Simulation summary

[PBEsol+DMFT at 600 K] VF3 (vanadium trifluoride) in R-3c, rhombohedral, double counting: following, kelvin: 600: magnetic-ion character at the poorer band edge in DMFT, set to 0 if gapless or if a wide band determines the gap = 92 %
[PBEsol+DMFT at 600 K with a fixed double counting] NiAs-type cobalt monoselenide in P63/mmc, hexagonal, double counting: fixed, kelvin: 600: magnetic-ion character at the poorer band edge in DMFT, set to 0 if gapless or if a wide band determines the gap = 0.0 %, average long-lived magnetic moment of the Co atoms from DMFT = 0.8 Bohr magnetons
[PBEsol+DMFT at 600 K with a fixed double counting] BaTiFeAs2 in I-4m2, double counting: fixed, kelvin: 600: magnetic-ion character at the poorer band edge in DMFT, set to 0 if gapless or if a wide band determines the gap = 0.0 %
[PBEsol+DMFT at 600 K with a fixed double counting] NiAs-type manganese monoarsenide, double counting: fixed, kelvin: 600: magnetic-ion character at the poorer band edge in DMFT, set to 0 if gapless or if a wide band determines the gap = 0.0 %, average long-lived magnetic moment of the Mn atoms from DMFT = 3.2 Bohr magnetons
[PBEsol+DMFT at 600 K] Cl4CsMn in P4/mbm, tetragonal, double counting: following, kelvin: 600: magnetic-ion character at the poorer band edge in DMFT, set to 0 if gapless or if a wide band determines the gap = 48 %
[PBEsol+DMFT at 600 K] CdF4Fe in C2/c, monoclinic, double counting: following, kelvin: 600: magnetic-ion character at the poorer band edge in DMFT, set to 0 if gapless or if a wide band determines the gap = 0.0 %
[PBEsol+DMFT at 600 K] Mn7NaO12 in Im-3, cubic, double counting: following, kelvin: 600: magnetic-ion character at the poorer band edge in DMFT, set to 0 if gapless or if a wide band determines the gap = 0.0 %, average long-lived magnetic moment of the Mn atoms from DMFT = 3.6 Bohr magnetons
[PBEsol+DMFT at 600 K with a fixed double counting] ThMnCuGe2 in P42/mmc, double counting: fixed, kelvin: 600: magnetic-ion character at the poorer band edge in DMFT, set to 0 if gapless or if a wide band determines the gap = 0.0 %
[PBEsol+DMFT at 600 K] Li2MnO2 in P42/nmc, double counting: following, kelvin: 600: magnetic-ion character at the poorer band edge in DMFT, set to 0 if gapless or if a wide band determines the gap = 0.0 %
[PBEsol+DMFT at 600 K with a fixed double counting] C14 Mn2Ti, double counting: fixed, kelvin: 600: magnetic-ion character at the poorer band edge in DMFT, set to 0 if gapless or if a wide band determines the gap = 0.0 %
[PBEsol+DMFT at 600 K with a fixed double counting] Fe5Hf in F-43m, cubic, double counting: fixed, kelvin: 600: magnetic-ion character at the poorer band edge in DMFT, set to 0 if gapless or if a wide band determines the gap = 0.0 %
[PBEsol+DMFT at 600 K] Rb2NiPdF6 in P4/mmm, double counting: following, kelvin: 600: magnetic-ion character at the poorer band edge in DMFT, set to 0 if gapless or if a wide band determines the gap = 74 %